Computed values

Ti_4 on clean monoclinic HfO₂(1̄11), no reaction with the surface
functional: DFT (PBEsol)
remark: the same calculation in r2SCAN+rVV10 missed its lab check
energy of the heaped or upright form less the flat-lying form: 0.44 eV

a-SiO₂ surface at a coverage of 4.1 OH/nm², band of the C-C stretch of CH3 bonded to C (mixed with the rock of CH3 bonded to C; one mode per cell) at the reacting site before the step O-H* + O-Ru(EtCp)* → (O)2Ru* + EtCpH (earlier: Ru(EtCp)(dmpd) binds at O-H and loses dmpd as Hdmpd; dmpd = 2,4-dimethylpentadienyl), 1.5 nm² surface cell
functional: DFT (PBEsol)
remark: one small patch, and a learned potential made the glass
mean length of the stretching bonds: 1.522 Å